Within r2SCAN+rVV10, a shorted capacitor of wurtzite Al0.86B0.14N (0001) between Si-ended NiSi2(111) electrodes (8 cation planes thick, ordered alloy with zigzag chains of the rarer cation, fluorite-type NiSi2 strained to fit the film, abrupt single-domain model, planes counted from the interface that the polarization points away from) (remark: not checked against measurements; the electrode is strained by up to 5.8%; an electrode reconstructed) is found to have a cation ⟨q_Bader⟩ in cation layer 1 of 2.36 e, a cation ⟨q_Bader⟩ in cation layer 2 of 2.36 e, a cation ⟨q_Bader⟩ in cation layer 3 of 2.36 e, a cation ⟨q_Bader⟩ in cation layer 4 of 2.36 e, a cation ⟨q_Bader⟩ in cation layer 5 of 2.36 e and a cation ⟨q_Bader⟩ in cation layer 6 of 2.36 e. Within r2SCAN+rVV10, the Ru/o-Hf0.5Zr0.5O2/Ru stack in short circuit ((111)-oriented Pca2_1 film, (0001)-oriented metal) (6 cation planes thick, ordered alloy, hcp Ru strained to fit the film, abrupt single-domain model, polarization counted from cubic fluorite, with Sc in place of all the outermost cations and 1/2 O removed for each outermost cation at its top interface, polarized away from the top interface, planes counted from the interface that the polarization points away from) (remark: not checked against measurements) is found to have a cation ⟨q_Bader⟩ in cation layer 1 of 2.02 e, a cation ⟨q_Bader⟩ in cation layer 2 of 2.67 e, a cation ⟨q_Bader⟩ in cation layer 3 of 2.67 e, a cation ⟨q_Bader⟩ in cation layer 4 of 2.67 e, a cation ⟨q_Bader⟩ in cation layer 5 of 2.67 e and a cation ⟨q_Bader⟩ in cation layer 6 of 2.53 e.